Task: estimate the HSE06 on r²SCAN geometries result for an In atom (bonded to 5 O; 3.05 Å from the defect) at an O vacancy (charge +2; the missing O was bonded to 1 In, 1 Ga and 1 Zn; nearest metals In at 2.3 Å, Zn at 2.4 Å, Ga at 2.8 Å, In at 3.1 Å and Ga at 3.4 Å) in low-density non-crystalline InGaZnO4 (mass density 5.24 g/cm³) (remark: such values missed their lab check, which had only other elements; a learned potential made the glass).
Answer: ¹¹⁵In nuclear quadrupole coupling constant (C_Q) 194 MHz

Task: estimate the r²SCAN with semicore states result for an In atom (bonded to 5 O at 2.02 to 2.22 Å) in amorphous indium gallium zinc oxide with an atomic ratio of In:Ga:Zn = 2:1:1 (pristine structure from quench run 6) (remark: such values missed their lab check, which had only other elements; a learned potential made the glass).
Answer: ¹¹⁵In nuclear quadrupole coupling constant (C_Q) 346 MHz

Task: estimate the r²SCAN result for an In atom (bonded to 4 O; to 5 O without the defect; 2.62 Å from the defect) at an O vacancy (charge +2; the missing O was bonded to 3 In; nearest metals In at 2.4 Å, In at 2.6 Å, In at 2.8 Å, In at 3.8 Å and In at 3.9 Å) in a-In2O3 (remark: such values missed their lab check, which had only other elements; a learned potential made the glass).
Answer: ¹¹⁵In nuclear quadrupole coupling constant (C_Q) 252 MHz and ηQ 0.26

Task: estimate the HSE06 on r²SCAN geometries result for an In atom (bonded to 5 O; 2.60 Å from the defect) at interstitial H (charge +1; as a hydroxyl; nearest metals Zn at 2.2 Å, Ga at 2.5 Å, In at 2.6 Å, In at 2.9 Å and In at 2.9 Å) in amorphous indium gallium zinc oxide with an atomic ratio of In:Ga:Zn = 3:1:2 (remark: such values missed their lab check, which had only other elements; a learned potential made the glass; the sign means little, as η is near 1).
Answer: ¹¹⁵In nuclear quadrupole coupling constant (C_Q) 178 MHz

Q: What does HSE06 on r²SCAN geometries give for an In atom (neighbours O at 2.11, 2.16, 2.17, 2.17 and 2.23 Å; H at 2.00 Å; nearest metal In at 3.19 Å; 2.0 Å from the defect) at an O vacancy holding two H (charge 0; as two H on metals; the missing O was bonded to 4 In; nearest metals In at 2.1 Å, In at 2.2 Å, In at 2.3 Å, In at 2.3 Å and In at 3.4 Å) in amorphous indium gallium zinc oxide with an atomic ratio of In:Ga:Zn = 10:1:1 (remark: such values missed their lab check, which had only other elements; a learned potential made the glass)?
A: The ¹¹⁵In nuclear quadrupole coupling constant (C_Q) is 82 MHz and the ηQ is 0.59.

Task: estimate the r²SCAN with semicore states result for an In atom (bonded to 6 O at 2.05 to 2.42 Å) in amorphous indium zinc oxide with an atomic In:Zn ratio of 1:1 (pristine structure from quench run 4) (remark: such values missed their lab check, which had only other elements; a learned potential made the glass).
Answer: ¹¹⁵In nuclear quadrupole coupling constant (C_Q) -203 MHz

Q: What does LAK on r²SCAN geometries give for an In atom (bonded to 6 O; 3.43 Å from the defect) at an O vacancy (charge +2; the missing O was bonded to 2 In and 1 Zn; nearest metals Zn at 2.0 Å, In at 2.4 Å, In at 2.5 Å, In at 3.4 Å and In at 3.5 Å) in amorphous indium gallium zinc oxide with an atomic ratio of In:Ga:Zn = 5:1:3 (remark: such values missed their lab check, which had only other elements; a learned potential made the glass)?
A: The ¹¹⁵In nuclear quadrupole coupling constant (C_Q) is 186 MHz.